Computed values

1. Hg2In8SnSe3S13 (R3m): r2SCAN+rVV10 shear modulus G 22 GPa, Young's modulus E 60 GPa